[DFT-PBEsol] InNbO4 (F-43m): formation enthalpy = -2.13 eV/atom
[SevenNet-0 (machine-learned potential)] orthorhombic PtIr2Cr3Zr6 (Cmmm, #65): formation enthalpy = -0.49 eV/atom
[TM] β-HgS (F-43m, #216) (remark: doubtful: it includes the strain energy of another functional's geometry): formation enthalpy = -0.12 eV/atom [measured: formation enthalpy -53.6 kJ/mol, or -0.278 eV/atom (metacinnabar, 298.15 K)]
[r2SCAN+SOC] monoclinic Sn3PdY2 (Cm, #8): formation enthalpy = -0.74 eV/atom
[PET-OMAD-S (machine-learned potential)] Zr4GeC2P (P-6m2): formation enthalpy = -1.06 eV/atom
[GAM] orthorhombic Pt2YLa (Amm2, #38): formation enthalpy = -0.84 eV/atom
[DFT-r2SCAN] TiNb2Ta2N5 (P3m1): formation enthalpy = -1.39 eV/atom
[DFT-r2SCAN] orthorhombic AgMgTe2 (Amm2, #38): formation enthalpy = -0.46 eV/atom
[DFT (LDA)] tetragonal Na2TeO4 (I4/mmm, #139) (remark: doubtful: it includes the strain energy of another functional's geometry): formation enthalpy = -1.63 eV/atom [measured: Na2TeO4 (phase not stated): formation enthalpy -1309 kJ/mol]
[DFT-PBEsol] tetragonal Cr2SrC2 (I4/mmm, #139): formation enthalpy = -0.03 eV/atom
[DFT (LDA)] monoclinic Au2Pd2Sr2Si3Ge (C2, #5): formation enthalpy = -0.69 eV/atom
[DFT-PBEsol] Cs2Au2Zn2Te3Se (Cm): formation enthalpy = -0.58 eV/atom
[DFT-r2SCAN] orthorhombic Al3Ga5Sb4As4 (Amm2, #38): formation enthalpy = -0.35 eV/atom
[DFT-HSE06] AgZnSO4F (C2/c): formation enthalpy = -1.43 eV/atom
[PET-OMAD-S (machine-learned potential)] AgZrZn2 (Amm2): formation enthalpy = -0.16 eV/atom
[DFT-HSE06] rhombohedral Al5P3Sb2 (R3m, #160): formation enthalpy = -0.47 eV/atom